Computed values

the gas-phase reaction Si(NHEt)(NMe2)3 → Si(NH2)(NMe2)3 + C2H4
functional: PBE0-D3(BJ)
magnitude of the transition state's imaginary frequency: 877 cm-1
C-H distance in the transition state (breaking bond): 1.762 Å
N-C distance in the transition state (breaking bond): 1.563 Å
N-H distance in the transition state (forming bond): 1.128 Å